Calculated properties

Within DD-PBE0 on HSE06 geometries, C_O in MgO (charge +2, spin 1, about C2v symmetry, nucleus: Mg with 6 O at 2.02 to 2.38 Å, 3.18 Å from the atom with the most spin, mean of 2 alike) (remark: this charge is never the stable one; the isotropic part lacks core polarization) is found to have a ²⁵Mg isotropic hyperfine coupling constant of -0.72 MHz and an anisotropic ²⁵Mg hyperfine coupling constant b (A∥ = a + 2b) of -0.20 MHz.